DFT results

When an In atom (neighbours O at 2.09, 2.11, 2.12, 2.25 and 2.28 Å; nearest metal Zn at 3.06 Å; 4.1 Å from the defect) at an O vacancy holding one H (charge 0; as H on metal; the missing O was bonded to 1 In, 1 Ga and 2 Zn; nearest metals Ga at 2.0 Å, Zn at 2.2 Å, In at 2.3 Å, Zn at 2.4 Å and In at 3.5 Å) in amorphous InGaZnO4 is calculated with HSE06 on r2SCAN geometries (remark: a learned potential made the glass; it may ionize in a larger cell; this form is never the stable one in HSE06), the net s spin on the atom (in its PAW sphere) is 0.007 electrons, the net p spin on the atom (in its PAW sphere) is 0.003 electrons and the net d spin on the atom (in its PAW sphere) is 0.001 electrons.